DFT results

HSE06+SOC run on Sc2HfS5 [Cmcm], electrons finished: maximum power factor per unit relaxation time (PF/τ) at room temperature = 9.0 ×10¹⁰ W/(m K² s), maximum power factor per unit relaxation time (PF/τ) at 600 K = 26 ×10¹⁰ W/(m K² s), maximum power factor per unit relaxation time (PF/τ) at 900 K = 40 ×10¹⁰ W/(m K² s)
HSE06+SOC run on MgCdSi₂P₄ [I4̄], electrons as charge carriers finished: max. power factor/τ (Seebeck magnitude ≥ 100 μV/K, T = 300 K) = 2.6 ×10¹⁰ W/(m K² s), max. power factor/τ (Seebeck magnitude ≥ 100 μV/K, T = 600 K) = 19 ×10¹⁰ W/(m K² s), max. power factor/τ (Seebeck magnitude ≥ 100 μV/K, T = 900 K) = 44 ×10¹⁰ W/(m K² s)
r²SCAN+SOC run on AgP₃Se₆ [C2], p-type transport (remark: The undoped crystal's own electrons and holes change the coefficient by 10 μV/K or more up to 10¹⁸ per cm³ at 900 K, and the second set's often at heavier doping and lower temperature too. Those values hang on the gap, and on giving electrons and holes the same relaxation time. r2SCAN usually makes a gap too narrow. HSE06 gives these bands a gap of 1.38 eV) finished: maximum power factor per unit relaxation time (PF/τ) at room temperature = 6.3 ×10¹⁰ W/(m K² s), maximum power factor per unit relaxation time (PF/τ) at 600 K = 17 ×10¹⁰ W/(m K² s), maximum power factor per unit relaxation time (PF/τ) at 900 K = 26 ×10¹⁰ W/(m K² s)
HSE06+SOC run on CaMg₂WN₄ [Pmn2₁], electrons as charge carriers finished: maximum power factor per unit relaxation time (PF/τ) at room temperature = 7.2 ×10¹⁰ W/(m K² s), maximum power factor per unit relaxation time (PF/τ) at 600 K = 21 ×10¹⁰ W/(m K² s), maximum power factor per unit relaxation time (PF/τ) at 900 K = 32 ×10¹⁰ W/(m K² s)
HSE06+SOC run on Sc₂TeO₆ [P321], p-type transport (remark: The holes are so heavy that they may hop rather than move in bands, which the calculation assumes) finished: maximum power factor per unit relaxation time (PF/τ) at room temperature = 6.0 ×10¹⁰ W/(m K² s), maximum power factor per unit relaxation time (PF/τ) at 600 K = 7.8 ×10¹⁰ W/(m K² s), maximum power factor per unit relaxation time (PF/τ) at 900 K = 8.5 ×10¹⁰ W/(m K² s)
HSE06+SOC run on Ba₂CaSnS₄ [P2/m], p-type transport finished: max. power factor/τ (Seebeck magnitude ≥ 100 μV/K, T = 300 K) = 20 ×10¹⁰ W/(m K² s)
HSE06+SOC run on LiBaAlF₆ [P2₁/c], p-type transport (remark: The holes are so heavy that they may hop rather than move in bands, which the calculation assumes) finished: maximum power factor per unit relaxation time (PF/τ) at room temperature = 3.4 ×10¹⁰ W/(m K² s), maximum power factor per unit relaxation time (PF/τ) at 600 K = 3.7 ×10¹⁰ W/(m K² s), maximum power factor per unit relaxation time (PF/τ) at 900 K = 3.8 ×10¹⁰ W/(m K² s)
HSE06+SOC run on Al₂Si₂O₇ [C2/m], p-type transport finished: maximum power factor per unit relaxation time (PF/τ) at room temperature = 24 ×10¹⁰ W/(m K² s), maximum power factor per unit relaxation time (PF/τ) at 600 K = 31 ×10¹⁰ W/(m K² s), maximum power factor per unit relaxation time (PF/τ) at 900 K = 33 ×10¹⁰ W/(m K² s)
r²SCAN+SOC run on GaGeAsS [P3m1], holes (remark: The undoped crystal's own electrons and holes change the coefficient by 10 μV/K or more up to 10¹⁸ per cm³ at 900 K, and the second set's often at heavier doping and lower temperature too. Those values hang on the gap, and on giving electrons and holes the same relaxation time. r2SCAN usually makes a gap too narrow. HSE06 gives these bands a gap of 1.50 eV) finished: maximum power factor per unit relaxation time (PF/τ) at room temperature = 6.5 ×10¹⁰ W/(m K² s), maximum power factor per unit relaxation time (PF/τ) at 600 K = 16 ×10¹⁰ W/(m K² s), maximum power factor per unit relaxation time (PF/τ) at 900 K = 26 ×10¹⁰ W/(m K² s)
r²SCAN+SOC run on YbCuSb [P6₃/mmc], electrons as charge carriers (remark: The undoped crystal's own electrons and holes change the coefficient by 10 μV/K or more up to 10²¹ per cm³ at 300 K, up to 10²¹ at 600 K and up to 10²¹ at 900 K, and the second set's often at heavier doping and lower temperature too. Those values hang on the overlap, and on giving electrons and holes the same relaxation time. r2SCAN can close a real gap) finished: maximum power factor per unit relaxation time (PF/τ) at room temperature = 21 ×10¹⁰ W/(m K² s), maximum power factor per unit relaxation time (PF/τ) at 600 K = 55 ×10¹⁰ W/(m K² s), maximum power factor per unit relaxation time (PF/τ) at 900 K = 92 ×10¹⁰ W/(m K² s)
r²SCAN+SOC run on Ba3Ga2Ge4O14 [P321], holes (remark: The holes are so heavy that they may hop rather than move in bands, which the calculation assumes) finished: maximum power factor per unit relaxation time (PF/τ) at room temperature = 9.0 ×10¹⁰ W/(m K² s), maximum power factor per unit relaxation time (PF/τ) at 600 K = 13 ×10¹⁰ W/(m K² s), maximum power factor per unit relaxation time (PF/τ) at 900 K = 14 ×10¹⁰ W/(m K² s)
r²SCAN+SOC run on Li2BaMg2Si2 [R-3m], holes (remark: The undoped crystal's own electrons and holes change the coefficient by 10 μV/K or more up to 10²⁰ per cm³ at 300 K, up to 10²⁰ at 600 K and up to 10²⁰ at 900 K, and the second set's often at heavier doping and lower temperature too. Those values, of which some even have their sign reversed, hang on the overlap, and on giving electrons and holes the same relaxation time. r2SCAN can close a real gap. HSE06 gives these bands no gap) finished: maximum power factor per unit relaxation time (PF/τ) at room temperature = 4.5 ×10¹⁰ W/(m K² s), maximum power factor per unit relaxation time (PF/τ) at 600 K = 12 ×10¹⁰ W/(m K² s), maximum power factor per unit relaxation time (PF/τ) at 900 K = 26 ×10¹⁰ W/(m K² s)
HSE06+SOC run on AlF₃ [Im3̄], p-type transport (remark: The holes are so heavy that they may hop rather than move in bands, which the calculation assumes) finished: maximum power factor per unit relaxation time (PF/τ) at room temperature = 28 ×10¹⁰ W/(m K² s), maximum power factor per unit relaxation time (PF/τ) at 600 K = 38 ×10¹⁰ W/(m K² s), maximum power factor per unit relaxation time (PF/τ) at 900 K = 40 ×10¹⁰ W/(m K² s)
HSE06+SOC run on ordered GaAs₀.₂₅P₀.₇₅ [P4̄3m], p-type transport finished: maximum power factor per unit relaxation time (PF/τ) at room temperature = 11 ×10¹⁰ W/(m K² s), maximum power factor per unit relaxation time (PF/τ) at 600 K = 38 ×10¹⁰ W/(m K² s), maximum power factor per unit relaxation time (PF/τ) at 900 K = 73 ×10¹⁰ W/(m K² s)
HSE06+SOC run on In₂GeTe₄ [I4̄2m], electrons as charge carriers finished: maximum power factor per unit relaxation time (PF/τ) at room temperature = 6.2 ×10¹⁰ W/(m K² s), maximum power factor per unit relaxation time (PF/τ) at 600 K = 19 ×10¹⁰ W/(m K² s), maximum power factor per unit relaxation time (PF/τ) at 900 K = 35 ×10¹⁰ W/(m K² s)
HSE06+SOC run on InAsS4 [I-4], electrons finished: maximum power factor per unit relaxation time (PF/τ) at room temperature = 3.6 ×10¹⁰ W/(m K² s), maximum power factor per unit relaxation time (PF/τ) at 600 K = 10 ×10¹⁰ W/(m K² s), maximum power factor per unit relaxation time (PF/τ) at 900 K = 20 ×10¹⁰ W/(m K² s)